First-principles data

| Crystal | System | Method | Remark | Mean Zn 1s core-level binding-energy shift in the initial-state approximation for the 14 sites bonded to 4 O, with respect to the mean of all Zn sites [eV] | Mean Zn 1s core-level binding-energy shift in the initial-state approximation for the 10 sites bonded to 5 O, with respect to the mean of all Zn sites [eV] |
|---|---|---|---|---|---|
| amorphous-phase InGaZnO4 | 24 Zn atoms, undefected host, quenched structure no. 6 | r²SCAN | not checked against measurements; a learned potential made the glass | 0.10 | -0.15 |